Computed values

According to optB88-vdW on rev-vdW-DF2 geometries, an ordered monolayer of the thiol C8H18S (R-SH → RS* + ½ H2, R = octyl) on pristine Ru(0001) (surface density 4.54 molecules per nm², 2 in each cell) (remark: not checked against measurements) has a per-molecule reaction energy ΔE_r (from the uncoated surface and gaseous reactant, ΔE_r < 0 favorable) of -2.92 eV.